cesium titanium telluride (Cs$_3$TiTe$_3$) (space group C2/m)
functional: r2SCAN+rVV10
effective electron mass at 3° to the [101] direction: 0.72 m0
m$_e$* along b: 0.85 m0
effective electron mass at 2° to the [10$\bar{1}$] direction: 3.1 m0

cerium ruthenium germanide (Ce$_3$Ru$_4$Ge$_{13}$) (space group P4$_2$mc), 99Ru Mössbauer parameters
functional: r²SCAN
δ$_{IS}$ (Ru, rel. to Ru metal): -0.35 mm/s
e²qQ for Ru: 0.19 mm/s
principal component of the electric field gradient at the ruthenium site: 2.39 ×10²¹ V/m²

VMoNi$_2$ intermetallic (space group P4/mmm)
functional: r²SCAN
DOS at the Fermi level: 0.70 per eV per atom

LiAgCeCl6 (space group P-31c)
functional: r2SCAN+rVV10
principal component of the electric field gradient at the cerium site: 3.29 ×10²¹ V/m²
Ce quadrupolar asymmetry parameter η$_Q$: 0.00
principal component of the electric field gradient at the chlorine site: 5.67 ×10²¹ V/m²
Cl quadrupolar asymmetry parameter η$_Q$: 0.82
Cl quadrupolar coupling magnitude: 11.2 MHz
maximum chlorine nuclear quadrupole resonance (NQR) frequency: 6.20 MHz

cobalt nitride (Co$_2$N) (space group Cmmm)
functional: r²SCAN
slope of ln(magnetic moment) vs. ln(volume): 1.93
hydrostatic bulk modulus: 229 GPa

magnesium zirconium sulfide (Mg$_6$ZrS$_8$) (space group Fm$\bar{3}$m)
functional: HSE06
computed E$_g$ (direct): 3.04 eV
computed band gap with SOC: 2.96 eV

potassium zinc bromide (K$_3$ZnBr$_5$) (space group I4/mcm)
functional: r2SCAN+rVV10
principal component of the electric field gradient at the zinc site: -1.20 ×10²¹ V/m²
Zn quadrupolar asymmetry parameter η$_Q$: 0.00
Zn quadrupolar coupling magnitude: 3.53 MHz
maximum zinc nuclear quadrupole resonance (NQR) frequency: 1.06 MHz

NaTl4Cl5 (space group C2/m)
functional: r2SCAN+rVV10
E$_f$: -1.4 eV/atom

RbTlBe2F6 (space group Imma)
functional: HSE06
computed E$_g$ (direct): 5.45 eV
computed band gap with SOC: 5.19 eV
computed minimum direct band gap with spin-orbit coupling: 5.19 eV

Mn$_4$O$_3$F$_5$ (space group Imm2)
functional: r2SCAN+U
slope of ln(magnetic moment) vs. ln(volume): 0.21
hydrostatic bulk modulus: 118 GPa

C2H6Cl3O2Ta (space group P-1)
functional: r2SCAN+rVV10
2p-projected electron count per O site in the occupied bands: 4.7
occupied O 2p band centre relative to the VBM: -3.84 eV
3p-projected electron count per Cl site in the occupied bands: 5.4
occupied Cl 3p band centre relative to the VBM: -1.38 eV

CoPt$_3$ intermetallic (space group P4/mmm)
functional: r²SCAN
E$_f$: -0.1 eV/atom

La$_2$Ni$_3$Ga intermetallic (space group Fmmm)
functional: r²SCAN
ħω_p (intraband, unscreened): 3.07 eV
lowest plasmon excitation energy: 12.61 eV
−ε$_1$/ε$_2$ at 633 nm: 0.32
percentage of solar radiation absorbed by an opaque slab: 37 %
daylight transmission at 10 nm thickness: 23 %
width of the photon-energy range with hyperbolic dispersion: 0.00 eV

zinc vanadium oxide (Zn$_2$V$_3$O$_8$) (space group P6$_3$mc)
functional: r2SCAN+U
net magnetization: 0.26 T

C$_4$H$_4$O$_4$Pb (space group P2$_1$/c)
functional: r2SCAN+rVV10
elastic stiffness C46: -1.4 GPa

strontium iridium silver germanide (SrIrAgGe) (space group P4/nmm)
functional: r²SCAN
modulus of rigidity (G): 22.8 GPa
Young's modulus E: 60.9 GPa
Poisson ratio: 0.33
crystal density: 8.34 g/cm³
hydrostatic bulk modulus: 57.6 GPa
A$_U$: 4.5